Crystal & Space group & Case & Method & Remark & Result \\
\hline
amorphous HfO$_{2}$ surface at a coverage of 6.7 OH per nm² & - & surface O atom (bonded to H and Hf, and to Ta of the adsorbate; donating an H bond to O; 0.1 Å below the adsorbate-free surface's top heavy atom) beside intact adsorbed Ta(NMe2)5, adsorbed at an areal density of 0.84/nm² & PBEsol ΔSCF on r2SCAN+rVV10 geometries & its lab check passed, but had no case like this; one small patch, and a learned potential made the glass; a bond of the surface opens & E$_{B}$(O 1s) (adsorbate-free surface E$_{vac}$ = 0, calibrated to one experimental line) 535.49 eV; O 1s CLS relative to the substrate component 0.97 eV \\
3C-SiC & F-43m & Au on the Si site, 3C polytype, charge -1, spin 1, about C3v symmetry, nucleus: Au with 4 C at 2.11 to 2.14 Å, part of the defect and with the most spin & r2SCAN on HSE06 geometries & transition-metal guests' couplings missed their lab check; the ground state is unsure; the orbital term is left out, and may be large & isotropic part of the ¹⁹⁷Au hyperfine tensor -60.4 MHz; b(¹⁹⁷Au) (A$_{∥}$ = A$_{iso}$ + 2b) -10.2 MHz \\
COOH on Ru(0001) with 1.9 preadsorbed MeCp ligands per nm² & - & simulation cell of 1.59 nm² in the surface plane & r2SCAN+rVV10//rev-vdW-DF2 & the same calculation in rev-vdW-DF2 missed its lab check on clean surfaces & E$_{form}$ (ref. H$_{2}$O(g), CH$_{4}$(g), H$_{2}$(g)) 0.91 eV \\
adsorbed SiF$_{4}$ on Si–Ti-terminated C54-TiSi$_{2}$(131) (lattice constants ordered a < b < c) & - & - & optB88-vdW//rev-vdW-DF2 & the same calculation in rev-vdW-DF2 missed its lab check & adsorption energy (negative values indicate binding) -0.60 eV; E$_{form}$ (ref. HF(g), SiH$_{4}$(g), H$_{2}$(g)) -5.96 eV \\
w-AlN & - & Li on the Al site paired with Li on the Al site, charge -1, spin 1/2, about C1 symmetry, nucleus: Al with 4 N at 1.85 to 1.95 Å, 1.95 Å from the atom with the most spin & PBEsol on HSE06 geometries & the ground state is unsure & ²⁷Al quadrupolar coupling constant 11.0 MHz; integrated spin magnetization in the atom's Voronoi volume 0.005 electrons \\
amorphous mixed oxide of indium, gallium and zinc in the atomic proportions 1:4:1 & - & O atom (bonded to 1 In, 1 Ga and 1 Zn; 2.81 Å from the defect) at interstitial H (charge +1; as a hydroxyl; nearest metals Ga at 2.4 Å, Ga at 2.6 Å, In at 2.6 Å, Zn at 2.8 Å and In at 3.3 Å) & LAK on r2SCAN geometries & such values missed their lab check; a learned potential made the glass; includes a lasting rearrangement of the glass & ¹⁷O NMR quadrupolar coupling parameter C_Q 4.21 MHz \\
α-quartz GeO$_{2}$ & - & Y on the Ge site, charge 0, spin 1/2, about C1 symmetry, nucleus: Ge with 4 O at 1.74 Å, 3.69 Å from the atom with the most spin & PBEsol on HSE06 geometries & a lower, rearranged state exists; the isotropic part lacks core polarization & isotropic ⁷³Ge hyperfine constant 0.85 MHz; ⁷³Ge anisotropic hf coupling A$_{aniso}$ (A∥ = A$_{iso}$ + 2A_aniso) -0.06 MHz \\
hydroxylated wurtzite ZnO(0001) (5.6 bridging OH nm⁻²) & - & reaction O-H* + Ti(OiPr)4 → O-Ti(OiPr)3* + iPrOH (first ligand exchange), 1.08 nm² slab cell & transition-state theory on HSE06-D3(BJ)//r2SCAN+rVV10 & r2SCAN+rVV10 missed its lab check on barriers; crowded by its periodic images; the polar slab has an unscreened field & log k (base 10, s⁻¹) referenced to the adsorbed state, T = 100 °C 2.7; log k (base 10, s⁻¹) referenced to the adsorbed state, T = 200 °C 4.8; log k (base 10, s⁻¹) referenced to the adsorbed state, T = 300 °C 6.2; log k (base 10, s⁻¹) referenced to the adsorbed state, T = 400 °C 7.2 \\